DFT results

PBEsol gives Cl in place of Cu at the metastable CSL interface of Al-terminated θ-CuAl2 (001) and N-terminated TaN (0001) in the WC structure type (1 solute per 1.08 nm², 3:15 surface unit cell match, twist angle 15°, TaN strain 0.1% and -3.7%) (remark: not checked against measurements; an idealized interface, with no sites tried inside the TaN; the clean interface may be only metastable; a lower structure may exist; the solute relaxes over 1 Å off that site) a segregation energy from its most stable form, off the lattice sites beside an empty Cu site, in bulk CuAl2 (negative if bound) (most stable site) of -2.72 eV.